crystal & system & method & remark & result \\
\hline
OH-functionalized 4H-SiC(0001) with one group on each top-layer Si atom & reaction O-H* + Hf(NEtMe)4 → O-Hf(NEtMe)3* + HNEtMe (Hf(NEtMe)4 = tetrakis(ethylmethylamido)hafnium), slab cell with a surface area of 1.80 nm² & HSE06-D3(BJ)//r²SCAN+rVV10 & not checked against measurements; on the hexagonally stacked one of this polytype's two terraces; the gaseous product is hardly bound there & ΔE, separated reactants → adsorbed products -1.44 eV \\
amorphous MoO3 with 4.1 OH per nm² (a model of molybdenum's native oxide), carrying the product of Ru(dmbd)(CO)3 → Ru(dmbd)(CO)2* + CO & reaction Ru(dmbd)(CO)2* + H2 → Ru(dmbd)(CO)2(H2) (which leaves the surface), slab cell with a surface area of 1.46 nm² & optB88-vdW//r²SCAN+rVV10 & not checked against measurements; a structure isn't fully relaxed; its electronic state is in doubt; one patch of a glass that a learned potential made; the precursor's own reaction is doubtful & ΔE, separated reactants → adsorbed products 0.43 eV; byproduct desorption energy, E_des 1.18 eV \\